Crystal & Space group & Theory & Remark & ΔH$_{mix}$ relative to Mg$_3$ZnTe$_4$ (Cmmm) and Mg$_3$ZnSe$_4$ (Cmmm) [meV/atom] \\
\hline
Mg$_3$ZnTe$_2$Se$_2$ & Cmmm, No. 65 & LAK & doubtful: it includes the strain energy of another functional's geometry & 39.22 \\